First-principles data

compound  case  functional  remark  result
CH3 adsorbed on Al/Ni-terminated NiAl(110) precovered with 2.4 (Cp) per nm²  1.64 nm² cell  rev-vdW-DF2  the search may have missed a lower arrangement of the layer  closest C(ads)–Al(surf) contact 2.10 Å; largest C-H bond length inside the adsorbate 1.12 Å
C2H5 adsorbed on Al-terminated θ-CuAl2(001) precovered with 4.1 C2H5 per nm²  1.46 nm² cell  rev-vdW-DF2  the surface itself rearranges  closest C(ads)–Al(surf) contact 2.02 Å; largest C-H bond length inside the adsorbate 1.11 Å; C-C bond length of the adsorbed species 1.53 Å
ring-closed CH2CH2CH2CHCHCH adsorbed on the aluminum-terminated (100) face of RuAl  -  rev-vdW-DF2  -  closest C(ads)–Al(surf) contact 2.26 Å; r_max(C–C), adsorbate-internal bonds 1.53 Å
CNH2 on the mixed aluminum/scandium-terminated Al3Sc (111) surface  -  rev-vdW-DF2  -  closest C(ads)–Al(surf) contact 1.98 Å; closest C(ads)–Sc(surf) contact 2.28 Å; closest N(ads)–Sc(surf) contact 2.29 Å; carbon–nitrogen bond length in the adsorbate 1.42 Å; nitrogen–hydrogen bond length in the adsorbate 1.02 Å